DFT results

Q: What does WC give for Cu₂InAlTe₄(100) surface (space group I4̄2m) (film thickness 15.2 Å)?
A: The ionization potential is 4.3 eV.

Q: What does HLE17 give for the point defect Ge_C (next to 1 Mo and 3 Si) in WMoSi₃C₅ (space group R3m) (1 of 20 replaced) (remark: doubtful: the average over energy may be far from the value at the Fermi level itself, and can even change the other way)?
A: The density of states within about 0.4 eV of the Fermi level is 0.413 states/eV per atom.